r2SCAN predicts that VPd2Au (R-3m) has a formation energy per atom of -0.15 eV/atom.
WC gives Rb2Na3Br5 (C2/m) a computed minimum direct energy gap of 3.987 eV.
OFR2 gives ordered Zr0.2Ti0.8Se2 (P-3m1) (under 2 GPa pressure) an electronic DOS in a window of about ±0.4 eV centered on the Fermi energy of 0.332 states/eV per atom.
HISS gives Ti2Ni4ZnAl (P-3m1) (-3.6% [1-100] uniaxial strain, lateral dimensions fixed) a computed Eg of 0.00 eV.
r²SCAN+SOC gives RbKPb2Sb2 (P3m1) (remark: doubtful: the gap is so narrow that the bands may be inverted) a hole conductivity effective mass (directional harmonic mean) of 0.143 m_0.
LDA gives YSc2Ga3N6 (Cm) (at the lattice parameters of YSc2In3N6) (remark: doubtful: a control may not isolate what it is meant to, or may not be quite as described) a computed minimum direct energy gap of 1.059 eV.
r2SCAN gives SrPd2SnP (I4mm) (+1.2% biaxial strain parallel to (001)) an electronic DOS in a window of about ±0.2 eV centered on the Fermi energy of 0.401 states/eV per atom, an E_strain of 1.804 meV per atom and a direction-averaged in-plane stress σip (positive for tension) of 1.268 GPa.
PBEsol predicts that Ca2Cr2O5 (P4/mmm) (at the lattice parameters of Ca2Ti2O5) has an electronic DOS in a window of about ±0.2 eV centered on the Fermi energy of 0.592 states/eV per atom, a spin polarization near the Fermi level of 94.09 % and a maximum local spin moment of 2.295 Bohr magnetons.
LDA gives C2H7N3O2 (P-1) a computed Eg of 3.62 eV.
EAM (force field) predicts that ZrFePd2 (I4/mmm) has an elastic constant C44 of 61.03 GPa, a Poisson's ratio from the Hill-averaged bulk and shear moduli of 0.405, a longitudinal wave velocity of the polycrystalline aggregate of 4.938 km s⁻¹, a polycrystalline transverse sound velocity of 1.969 km s⁻¹ and an elastic Debye temperature θD of 264.4 K.
SevenNet-0 (machine-learned potential) predicts that CuIn5S4Se4 (P-42m) has an average volume per atom of 27.4 Å³/atom.
r2SCAN gives PtCo3Ga4 (R3) (ferromagnetic (0001) planes stacked antiferromagnetically) a maximum local spin moment of 1.254 Bohr magnetons and an E − E(FM start) of 34.40 meV per Co atom.
r²SCAN+rVV10 gives Ag2Sb2MnSe6 (C2/m) (at the lattice parameters of Ag2Sb2MnS6) an electronic DOS in a window of about ±0.4 eV centered on the Fermi energy of 0.322 states/eV per atom, a spin polarization near the Fermi level of 36.95 % and a maximum local spin moment of 4.112 Bohr magnetons.
mBEEF predicts that AgCoCu2Al6 (P3m1) has an electronic DOS in a window of about ±0.2 eV centered on the Fermi energy of 0.195 states/eV per atom.
PBEsol predicts that Rb2AgYF6 (Fm-3m) has a strong-absorption onset (α = 10 μm⁻¹) of 6.312 eV, a R(589 nm) of 4.846 %, a refractive index at a wavelength of 589 nm of 1.565, a k at 589 nm of 0.000, a refractive index at a wavelength of 193 nm of 1.890 and a k at 193 nm of 0.193.
r²SCAN+D3(BJ)-ATM gives K2CdTiO4 (I-4) (+2.25% shear strain between [001] and [110]) (remark: doubtful) a hole conductivity effective mass (directional harmonic mean) of 5.290 m_0.